Calculated properties

When the (110) facet of rock-salt barium monosulfide (thickness t = 11.4 Å) is calculated with GGA-PBE, the surface energy γ is 0.67 J/m^2.
We ran rSCAN on the (11-20) facet of CuPt-type InGaP$_{2}$ (thickness t = 6.0 Å) (remark: doubtful: it includes the strain energy of another functional's geometry) and found that its surface energy γ is 0.79 J/m^2.
When the (010) facet of As2 Ga3 Sb1 [Imm2] (thickness t = 6.2 Å) is calculated with PET-OMAD-S (machine-learned potential), the surface energy γ is 0.65 J/m^2.
We ran revPBE on the (100) facet of In1 Sn1 [C2/m] (thickness t = 10.8 Å) and found that its surface energy γ is 0.22 J/m^2.
We ran GGA-PBE on the (110) facet of Co1 Si1 V1 [F-43m] (thickness t = 7.7 Å) and found that its surface energy γ is 2.68 J/m^2.
We ran WC on the (010) facet of HfZrO$_{4}$ (hafnium zirconate) [Cmmm] (thickness t = 10.4 Å) (remark: doubtful: it includes the strain energy of another functional's geometry) and found that its surface energy γ is 1.24 J/m^2.
When the (010) facet of Al4 Ta1 Ti1 [Amm2] (thickness t = 5.8 Å) is calculated with GGA-PBE (remark: doubtful: it includes the strain energy of another functional's geometry), the surface energy γ is 1.78 J/m^2.
When the (001) surface of Mg2ZnO3 [C2/m] (11.3 Å film) is calculated with vdW-DF-C09 (remark: doubtful: it includes the strain energy of another functional's geometry), the surface energy γ is 1.88 J/m^2.